Simulation summary

Ti<sub>8</sub>Ga<sub>4</sub>N (P6<sub>3</sub>/mmc) by r2SCAN -> crystallographic density D<sub>x</sub> 5.48 g/cm³, formation energy ΔE<sub>cp</sub> relative to the most competing phases 232 meV/atom, E<sub>coh</sub> 4.66 eV per atom, density of states at the Fermi energy 0.69 per eV per atom
Ar(111) [Fm-3m]/Mg<sub>2</sub>Sn(111) [Fm-3m] by r²SCAN+rVV10 -> W<sub>sep</sub> 0.123 J/m^2, shortest nearest-neighbour distance across the interface 3.35 Å, interface dipole (ID) -0.268 eV
ZnGa<sub>2</sub>O<sub>4</sub>(100) [Fd-3m]/GaAs(100) [F-43m], coincidence cell 2 by r²SCAN+rVV10 -> shortest nearest-neighbour distance across the interface 1.89 Å, interface dipole (ID) -0.0249 eV
P63/mmc Ru(10-10) on Pm-3m SrTiO3(100) by r²SCAN+rVV10 (remark: this method failed a lab check: work of separation) -> W<sub>sep</sub> 2.33 J/m^2
NaCl(110) [Fm-3m]/CaTiO<sub>3</sub>(100) [Pnma], coincidence cell 3 by r²SCAN+rVV10 -> W<sub>sep</sub> 0.842 J/m^2, shortest nearest-neighbour distance across the interface 2.17 Å, interface dipole (ID) -1.18 eV
Ta(110)/olivine-structured BeAl<sub>2</sub>O<sub>4</sub>(100) interface by r²SCAN+rVV10 with HSE06 band edges -> n-type barrier height 4.19 eV
Ca<sub>2</sub>BeN<sub>2</sub> (I4/mmm), partner: Ag(111), face: (0 0 1) by r2SCAN -> r²SCAN adhesion energy per unit area on silver (111) 0.55 J/m^2, r2SCAN wetting ratio with Ag(111) 0.30, interface energy γ<sub>int</sub> with the (111) face of silver from r²SCAN 1.31 J/m^2
Be5Zn7P8 (P-4m2) by r2SCAN -> formation energy ΔE<sub>cp</sub> relative to the most competing phases 37 meV/atom